Simulation summary

InAl$_3$As$_2$Sb$_2$ (space group Cm), Ga dopant on an In site, site fraction 1/4
functional: BEEF-vdW
substitution energy: -0.26 eV

Ag$_2$HgSiSeTe$_3$(0 1 0) (space group Cm), 8.8 Å thick film
functional: PBEsol
electron affinity: 4.22 eV